Simulation summary

compound & symmetry & system & theory & remark & result \\
\hline
tetragonal BaTiO3 & P4mm & interstitial Ti & r2SCAN with HSE06 band edges & further charges may be stable; By its imaginary polar vibration the perfect crystal would distort at 0 K, and these numbers are for the undistorted form & transition level below conduction band (+4/+3) 0.84 eV \\
Fe4Pd15Te & P4/mmm & - & r2SCAN+SOC & - & magnetic anisotropy constant -0.47 MJ/m³; magnetic anisotropy energy -0.22 meV per magnetic atom \\
Sc₅FeZn₄ & P4/mmm & - & DFT-r2SCAN & - & magnon bandwidth 455 meV \\
Pd₃Ag₄Au & Immm & - & DFT-r2SCAN & - & field gradient Vzz (Au) 8.80 ×10²¹ V/m²; field gradient's asymmetry (Au) 0.49; quadrupole coupling size (Au) 116 MHz; highest NQR line (Au) 60.5 MHz \\
CdO & P6₃mc & - & HSE06+SOC & - & undoped Seebeck coefficient (600 K) -714 μV/K; undoped Seebeck coefficient (900 K) -471 μV/K \\
HfGe₂ in contact with AlGaN₂(000-1) & - & - & DFT-r2SCAN & - & interface energy 0.70 J/m² \\
MnAl₆ & Cmcm & - & DFT-r2SCAN & - & Curie Weiss temperature -586 K \\
SrMgAuSn₂ & I-4m2 & - & DFT-r2SCAN & - & field gradient Vzz (Au) -4.92 ×10²¹ V/m²; field gradient's asymmetry (Au) 0.00; quadrupole coupling size (Au) 65.1 MHz; highest NQR line (Au) 32.6 MHz \\